compound & system & method & remark & result \\
\hline
dissociative electron ionisation of an isolated HfCl$_3$(NiPr$_2$) molecule giving neutral HfCl$_2$(NiPr$_2$), Cl⁺ and 2 outgoing electrons & - & B2GP-PLYP-D3(BJ)//ωB97X-D3(BJ) & not checked against measurements & 0 K thermochemical threshold energy 18.33 eV \\
reaction P2* → 2 P* on Al-terminated θ-CuAl2(001) & - & optB88-vdW//rev-vdW-DF2 & not checked against measurements; the surface itself rearranges & surface reaction energy ΔE, each adsorbate in its own cell -1.21 eV \\
Si(OMe)4 adsorbed on bare Cu(111) & coverage 1.14 per nm², intact & r²SCAN+rVV10 & - & closest bonding distance of adsorbate O to surface Cu 2.25 Å; largest Δd(C-O) on adsorption 0.022 Å; largest Δd(Si-O) on adsorption 0.020 Å \\
bilayer of α-In2Se3-type Ga2S3 (fourfold side down) sliding from AbBcA BaAcB to AbBcA CbBaC stacking & sites lettered from the bottom, anions in capitals & r²SCAN+rVV10 & not checked against measurements; the shear stress is rough & peak interlayer shear stress (out of AbBcA BaAcB stacking) 321 MPa \\